DFT results

1. ZrO2 in the monoclinic P21/c phase, pinned to the (001) surface mesh of the polar phase at -2% biaxial strain, own lowest-energy film orientation: r2SCAN+rVV10 mass density ρ 6.017 g/cm³, effective polar optical phonon frequency 369 cm-1
2. dimerized (100) surface of Si0.5Ge0.5 with (2×1) periodicity and one hydrogen atom adsorbed on each dimer atom, N atom (in C6H18N3Sn; bonded to 2 C and Sn; one of 3 alike) of reacted Sn(NMe2)4 (split into C6H18N3Sn (on Ge) and C2H6N (on Si)), adsorbed at a surface density of 0.82 × 10¹⁴ per cm²: r2SCAN ΔSCF on r2SCAN+rVV10 geometries (remark: its lab check passed, but had no case like this; one random arrangement of the alloy; other products may be lower) BE(N 1s) relative to E_vac of the surface prior to adsorption (single-line experimental calibration) 402.29 eV
3. single Li atom on S-deficient freestanding monolayer 1T-SnS2, one S atom removed from the top surface, transition-state structure for through-plane migration across the sheet: r2SCAN+rVV10 z (mid-plane of the sheet = 0) 0.93 Å, atoms-in-molecules (AIM) charge on Li 0.87 e, Li magnetic moment (Hirshfeld) 0.01 Bohr magnetons, total magnetic moment 1 Bohr magnetons, minimum Li–S distance 2.33 Å, minimum Li–Sn distance 2.61 Å
4. monoclinic Ga2O3, gallium-site sodium, charge -1, spin 1/2, on the Ga site with 6 O at a mean 2.00 Å, about C1 symmetry, nucleus: Ga with 6 O at 1.94 to 2.05 Å, 2.05 Å from the atom with the most spin: DD-PBE0 on HSE06 geometries ⁶⁹Ga quadrupole coupling constant 18.3 MHz, Voronoi spin population of the atom -0.005 electrons
5. alpha-Al2O3 (R-3c), Pt on Al's site: HSE06 ZPL (e⁻ capture at q = +1) 4.06 eV, reorganization energy for electron capture by the q = +1 defect 1.63 eV, average vibrational quantum for electron capture by a centre of charge +1 83 meV, HR factor S, lower limit (e⁻ capture, charge state +1) 19.6, classical barrier for electron capture by multiphonon emission at a center of charge +1 0.91 eV, free-to-bound emission peak (radiative electron capture, initial q = +1) 2.43 eV
6. gas-phase ion-pair dissociation e⁻ + NbS2 → NbS⁺ + S⁻ + e⁻: ωB97M-V//ωB97X-D3(BJ) (remark: not checked against measurements; unsure, as CCSD(T) disagrees) 0 K thermochemical limit for the reaction 9.88 eV
7. monoclinic HfO2, defect pair of oxygen-site carbon and oxygen-site carbon, charge 0, at a 4-fold site of O and a 3-fold site of O, C1 symmetry, local vibrational mode: the only one, mainly a stretch of C-C: HSE06 at r2SCAN's lattice (remark: its lab check passed, but had no case like this) harmonic frequency 1362 cm-1
8. an O vacancy near the interface of monoclinic HfO2(001) on amorphous SiO2, 0.6 Å into the amorphous SiO2 from interface 1, at a site bonded to 1 Hf + 1 Si: HSE06 (remark: one site in one model; this method missed its lab check) effective correlation energy U_eff at charge state +1 -1.48 eV, effective correlation energy U_eff at charge state 0 2.15 eV, effective correlation energy U_eff at charge state -1 0.40 eV
9. amorphous InGaZnO4 with a low mass density of 5.53 g cm⁻³, O atom (bonded to 1 Ga and 3 Zn; 3.10 Å from the defect) at interstitial H (charge -1; as a hydroxyl; nearest metals Zn at 2.3 Å, Zn at 2.4 Å, Ga at 3.0 Å, In at 3.0 Å and Zn at 3.0 Å): r²SCAN (remark: such values missed their lab check; a learned potential made the glass; metals trap two of the electrons, and in HSE06 such forms are almost never as stable as charge +1; includes a lasting rearrangement of the glass) ¹⁷O C_Q 3.06 MHz, quadrupolar asymmetry parameter η_Q 0.39
10. Si(001)(2×1)-H, band of the scissor of SiH2 bonded to two Si (2 modes per cell) at the reacting site before the step H* + H* → H2(g) (with both atoms from the first of two neighbouring top atoms that aren't dimerised (SiH-H and SiH-H); each site atom also has an outer H), cell area 2.4 nm²: r2SCAN+rVV10 harmonic wavenumber of the lowest mode in the band 902 cm-1, highest harmonic frequency in the band 921 cm-1, ν̃_harm (E ⊥ surface) 921 cm-1, harmonic vibrational frequency (E ∥ surface) 902 cm-1
11. gas-phase reaction TaCl2(NMe2)3 → TaCl(NMe2)3 + Cl: a collision-limit estimate on PBE0-D3(BJ) (remark: not checked against measurements) log10 k_∞ (s⁻¹), upper bound, 200 °C -26.7, log10 k_∞ (s⁻¹), upper bound, 300 °C -19.1, log10 k_∞ (s⁻¹), upper bound, 400 °C -13.7
12. isolated neutral Ir–Au atom pair, head-on impact, CM-frame energies, lowest electronic state obtained: scalar-relativistic MP2 (remark: not checked against measurements; lacks spin-orbit coupling, which matters here; less sure, as one determinant describes the pair poorly) minimum internuclear distance at a collision energy of 1 eV 1.974 Å, minimum internuclear distance at a collision energy of 3 eV 1.891 Å, minimum internuclear distance at a collision energy of 10 eV 1.725 Å, minimum internuclear distance at a collision energy of 30 eV 1.515 Å
13. Ru(CH3)(CO)2* dissociation into Ru(CO)2* and CH3* on Ru(0001): rev-vdW-DF2 (remark: this method missed its lab check; no saddle, as the path falls straight to the products) energy of the highest point on the proposed path relative to the adsorbed reactant 0.59 eV
14. gas-phase reaction Zr(CF3)(OMe)3 → Zr(OMe)3 + CF3: a collision-limit estimate on PBE0-D3(BJ) (remark: not checked against measurements) log10 k_∞ (s⁻¹), upper bound, 200 °C -12.8, log10 k_∞ (s⁻¹), upper bound, 300 °C -7.1, log10 k_∞ (s⁻¹), upper bound, 400 °C -3.1
15. Al (Fm-3m), Ru on Al's site at the coherent twin boundary on (111): r2SCAN (VASP) Bader charge of Ru at the site nearest the fault plane -3.4 e, minimum Ru–Al separation for the site nearest the fault plane 2.742 Å, off-center displacement of Ru at the site closest to the fault plane 0.00 Å, net atomic charge of Ru from Bader analysis, far from the fault -3.4 e, smallest ruthenium–aluminum separation well away from the fault 2.740 Å, off-center displacement of Ru far from the fault 0.00 Å
16. gaseous BMeBr2, name: dibromo(methyl)borane: PBE0-D3(BJ)//ωB97X-D3(BJ) first vertical ionization energy 10.23 eV, adiabatic ionization energy (AIE) 9.92 eV
17. Rh (Fm-3m), free-standing 0.63 nm diameter [110] nanowire, 6 atoms/cell, 300 K, I ∥ wire axis: r²SCAN (remark: not checked against measurements; magnetic here, unlike the bulk, perhaps spuriously; functionals differ widely on its moments; a lower magnetic state may have been missed) ballistic Landauer conductance 5.11 G₀, ballistic Landauer conductance per cross-sectional area G/A 1.29 ×10¹⁵ S/m², conductance per unit cross section relative to bulk in the ballistic limit 0.557, ratio of electrical conductivity to that of the bulk for a common constant relaxation time 0.434, fraction of the ballistic conductance carried by the more conductive spin channel 50 %
18. the gas-phase reaction SnH3Br → SnH2Br + H: r2SCAN-D4//PBE0-D3(BJ) bond-breaking enthalpy at 298 K 295.6 kJ/mol
19. gaseous AlCl2(OiPr): PBE0-D3(BJ) dipole moment of the molecule, μ 2.24 D, HOMO energy level -8.49 eV, calculated E_LUMO − E_HOMO 7.48 eV, ZPE correction to the electronic energy 268.0 kJ/mol, standard-state entropy at 298 K 407 J/(mol K), harmonic frequency of the mode with the highest IR intensity 1217 cm-1
20. reaction CuCl(NH2)(g) → Cu(NH2)(g) + Cl(g): B2GP-PLYP-D3(BJ)//ωB97X-D3(BJ) (remark: not checked against measurements; the double hybrid and the other functionals disagree) D_0 2.61 eV
21. third transition state in the aqueous cleavage of the Si-N bond of Si(NH2)2(OH)-NHSiH3 (a cluster model of silicon nitride) by acid hydrolysis with H3O⁺, no further explicit waters, etchant at 1 mol/L, associative path; at this point: Si-N breaks: ωB97M-V/SMD//B3LYP-D4 Wiberg index of the scissile Si–N bond to the leaving group 0.08, intrinsic atomic orbital (IAO) charge on the Si center 1.88 e, IAO charge on the leaving N -1.01 e
22. amorphous indium gallium zinc oxide with an atomic ratio of In:Ga:Zn = 4:1:1, O atom (bonded to 3 In and 1 Zn at 1.99 to 2.28 Å), pristine structure from quench run 3: r2SCAN with semicore states (remark: such values missed their lab check; a learned potential made the glass) ¹⁷O C_Q -1.09 MHz
23. rutile GeO2, germanium-site yttrium, charge state -1, free-carrier scattering neglected, defect concentration 1 × 10²⁰ cm⁻³, T = 300 K, RTA: r2SCAN + T-matrix and Boltzmann transport (remark: this method missed its lab check on dopants that give free carriers; the defect's scattering is probably a little low; rough, as an atom is too loosely held to be harmonic) phonon frequency at 50% cumulative lattice thermal conductivity 3.7 THz, MFP below which phonons contribute 50% of the lattice thermal conductivity 70 nm
24. the transition state of the gas-phase reaction H2O + cyclo[NHSiH2NHSiH2] → NH2SiH2NHSiH2OH, singlet path; second reactant: a molecular model of a silazane ring of two Si; surface modeled: silicon nitride: ωB97X-D3(BJ) forming Si–O bond length 1.93 Å, MBO of the forming Si–O bond 0.61